Computed values

Compound	System	Method	Remark	Binding energy against the free atom (positive if bound) [eV]
a single Ru adatom on Si(100)-(2×1), with one Cl on each dimer atom	including any reaction with the surface	PBEsol	the same calculation in r2SCAN+rVV10 missed its lab check; an atom lies within the surface; it reacts with the surface, and a lower structure may well be missing	5.77
single W adatom on α-cristobalite SiO2(101) with 4.9 Cl per nm²	adsorption only, no surface reaction	rev-vdW-DF2	the same calculation in r2SCAN+rVV10 missed its lab check; rests on an intact structure that is metastable against reacting with the surface	0.31
a single W adatom on bare TiN(111), ending in Ti	unreacted with the surface	r2SCAN+rVV10	this method missed its lab check; the program warned about an electronic state; the slab's magnetism may be an artefact	5.40